Within HISS, HfZr3Co4Pt4In4 (P-43m) (spins tetrahedral) is found to have a density of electronic states g(E) within roughly 0.4 eV on either side of the Fermi level of 0.151 states/eV per atom and a largest on-site spin moment of 1.905 μB.
Within DFT (PBEsol), triclinic Hf₂CoNiSi₂Ge₂ (P1) (38% unlike-species pairs, P1 ordering) is found to have a density of electronic states g(E) within roughly 0.4 eV on either side of the Fermi level of 0.387 states/eV per atom and an energy relative to the Pm ordering with 75% unlike pairs of -5.789 meV atom⁻¹.
Within vdW-DF2, tetragonal ZrTiIr₄Cu₂ (P4/mmm) is found to have a density of electronic states g(E) within roughly 0.4 eV on either side of the Fermi level of 0.741 states/eV per atom.
tetragonal Zr₄NiGa (P4/mcc) (pressurized to 6 GPa) was studied in r2SCAN meta-GGA, where its density of electronic states g(E) within roughly 0.4 eV on either side of the Fermi level equals 1.094 states/eV per atom.
Within DFT (PBEsol), HfZrW2C2N2 (C2/m) is found to have a density of electronic states g(E) within roughly 0.4 eV on either side of the Fermi level of 0.421 states/eV per atom.
orthorhombic FeAu₂In (Pmmm) was studied in BEEF-vdW, where its density of electronic states g(E) within roughly 0.4 eV on either side of the Fermi level equals 0.603 states/eV per atom and its largest on-site spin moment equals 2.590 μB.
triclinic Ru₂PdNiSiGe₃ (P1) (17% unlike-species pairs, P1 ordering) was studied in DFT (PBEsol), where its density of electronic states g(E) within roughly 0.4 eV on either side of the Fermi level equals 0.363 states/eV per atom.
Within r2SCAN meta-GGA, trigonal TaMo₂Si₃C₆ (P3m1) is found to have a density of electronic states g(E) within roughly 0.4 eV on either side of the Fermi level of 0.301 states/eV per atom.
Within DFT (PBEsol), trigonal Hf₂Ni₁₂Si₇ (P-3) is found to have a density of electronic states g(E) within roughly 0.4 eV on either side of the Fermi level of 0.497 states/eV per atom.
Ag8CuIn3 (P3m1) was studied in MS-B86bl, where its density of electronic states g(E) within roughly 0.4 eV on either side of the Fermi level equals 0.295 states/eV per atom.
Hf3Ta2WN6 (P3m1) (+1.5% uniaxial strain along [11-20]) was studied in WC, where its density of electronic states g(E) within roughly 0.4 eV on either side of the Fermi level equals 0.333 states/eV per atom.
Nb2Co3Si (P63/mmc) was studied in HSE06 hybrid DFT, where its density of electronic states g(E) within roughly 0.4 eV on either side of the Fermi level equals 0.688 states/eV per atom.